First-principles data

HSE06 run on Zr₄Pt₂NiPd in P1, #1, ordered P1 structure with 67% unlike-atom pairs (remark: doubtful: it includes the strain energy of another functional's geometry) finished: heat of formation = -0.94 eV/atom
TM run on Mn2CoNi9 in P4/mmm (remark: doubtful: it includes the strain energy of another functional's geometry) finished: heat of formation = -0.09 eV/atom
r2SCAN run on Pb₂SnSiP₄ in I-4, #82 finished: heat of formation = 0.02 eV/atom
LAK run on Cs₂NbO₃F in I4mm, #107 finished: heat of formation = -2.85 eV/atom
rVV10 run on C₄H₉NS₃ in P2₁2₁2₁, #19 finished: heat of formation = -0.14 eV/atom
AM05 run on RuNiAg2Al6 in Amm2 (remark: doubtful: it includes the strain energy of another functional's geometry) finished: heat of formation = -0.26 eV/atom
r2SCAN run on Cd₂SiGeO₆ in R-3, #148, ordered R-3 structure with 0% unlike-atom pairs finished: heat of formation = -1.93 eV/atom
MS1 run on Ba₂PdLi₃Ga₄ in P-4m2, #115 (remark: doubtful: it includes the strain energy of another functional's geometry) finished: heat of formation = -0.35 eV/atom
LDA run on Ta₆Pd₇ in R-3m, #166 (remark: doubtful: it includes the strain energy of another functional's geometry) finished: heat of formation = -0.18 eV/atom
HSE06 run on ScAuNiGa in P63mc (remark: doubtful: it includes the strain energy of another functional's geometry) finished: heat of formation = -0.67 eV/atom
HSE06 run on Sc₄PtAg₂Ga in R-3m, #166 finished: heat of formation = -0.70 eV/atom
PBEsol run on AgSc₂CSn in P4/mmm, #123 finished: heat of formation = -0.39 eV/atom
MACE-MPA-0 (machine-learned potential) run on RhCoZnAl in F-43m finished: heat of formation = -0.53 eV/atom
r2SCAN run on ThFe₂Si₂ in I4/mmm, #139 finished: heat of formation = -0.52 eV/atom
PBEsol run on LaIr₂Ga₂ in I4/mmm, #139 finished: heat of formation = -0.70 eV/atom
PET-OMAD-S (machine-learned potential) run on Sn₆S₂SeTe₃ in Pmmm, #47 finished: heat of formation = -0.31 eV/atom
HSE06 run on V4Rh4As3P in Pm (remark: doubtful) finished: heat of formation = -0.89 eV/atom
HSE06 run on CaLuSeS in P4mm, #99 finished: heat of formation = -2.02 eV/atom
PET-OMat-S+D3(BJ) (machine-learned potential) run on Y₂InGaAl₃P₇ in Cm, #8 finished: heat of formation = -0.56 eV/atom
r2SCAN run on Tl₄IrS₄ in C2/m, #12 finished: heat of formation = -0.32 eV/atom
r2SCAN run on Cu₂ZnPbSe₃Te in Cm, #8 (remark: doubtful: it includes the strain energy of another functional's geometry) finished: heat of formation = -0.36 eV/atom
r2SCAN run on Cu₂HgSnS₂Se₂ in C2, #5 finished: heat of formation = -0.36 eV/atom
r2SCAN run on AlNiO₃ in R3c, #161 finished: heat of formation = -2.21 eV/atom
RPA@r2SCAN run on HfO₃ in R-3m, #166 finished: heat of formation = -1.97 eV/atom